First-principles data

orthorhombic ScNiGa<sub>2</sub> (Cmcm), neutral missing Sc atom, Sc-rich | DFT-r2SCAN | formation energy before geometry optimization: 3.57 eV | net moment change: 0.0 μB
WO3 (Pbcn), interstitial O, in the growth that favours it most | r2SCAN with HSE06 band edges (remark: further charges may be stable) | formation energy for E<sub>F</sub> in the middle of the band gap: 2.34 eV
Ruddlesden-Popper K<sub>3</sub>Zn<sub>2</sub>F<sub>7</sub>, missing F atom, on the 2b lattice site at 0, 0, 0.5 | DD-RSH-CAM | transition level ε(+1/-1) measured from the VBM: 8.39 eV | transition level ε(+1/-1) measured down from the CBM: 2.86 eV
monoclinic Zn<sub>2</sub>Ge<sub>2</sub>As<sub>3</sub>P (C2), O substitutional on P | r2SCAN with HSE06 band edges | FWHM at 300 K of the luminescence from electron capture by a centre of charge 0: 0.31 eV
B-Ta<sub>2</sub>O<sub>5</sub>, Ru interstitial defect | DFT-HSE06 (remark: further charges may be stable) | transition level ε(+4/+3) measured from the VBM: 1.73 eV | transition level ε(+4/+3) measured down from the CBM: 2.97 eV | transition level ε(+3/+2) measured from the VBM: 2.13 eV | transition level ε(+3/+2) measured down from the CBM: 2.57 eV | transition level ε(+2/0) measured from the VBM: 4.08 eV | transition level ε(+2/0) measured down from the CBM: 0.63 eV
cubic Hf<sub>3</sub>SiO<sub>8</sub>(100) slab (P-43m), top layer 2 O, then 2 Hf, from the bulk band edges | DFT-HSE06 | ionization potential: 8.82 eV
trigonal MnPtTeO<sub>6</sub>(0001) slab (P-31c), top layer half a layer of Mn, then 3 O | r2SCAN+U | local moment on the manganese atoms nearest the surface: 3.98 μB
triclinic BaAg<sub>2</sub>SnSeS<sub>3</sub> (P1), missing S atom, Wyckoff position 1a at (0.56, 0.65, 0.48), chemical potentials most favourable to the defect | r2SCAN+rVV10 with HSE06 band edges (remark: further charges may be stable) | formation energy in the 0 charge state with the Fermi level at the valence band maximum: 1.00 eV
beta-Si3N4 (P63/m), C on N's site next to Si on N's site | PBE0 (remark: the host may rearrange around C_N–Si_N(+2)) | transition level ε(+2/0) measured from the VBM: 1.24 eV
monoclinic Ba<sub>2</sub>Pd<sub>2</sub>Ga<sub>3</sub>(100) slab (C2/m), top layer Ga, then Ba | DFT-r2SCAN | average surface stress (f<sub>xx</sub> + f<sub>yy</sub>)/2 (positive in tension): 0.4 N/m
rhombohedral BaNiF<sub>6</sub>(01-12) slab (R-3m), top layer F, then 2 F, from the bulk band edges | r2SCAN+U | E<sub>vac</sub> − E<sub>CBM</sub>: 6.88 eV
α-Al<sub>2</sub>O<sub>3</sub>, F substitutional on O next to a Cl substitutional on O | DFT-HSE06 (remark: the host may rearrange around Cl_O(-1)) | binding energy of the complex ((Cl<sub>O</sub>-F<sub>O</sub>)<sup>-2</sup> from Cl<sub>O</sub><sup>-1</sup> + F<sub>O</sub><sup>-1</sup>, positive = bound): 1.65 eV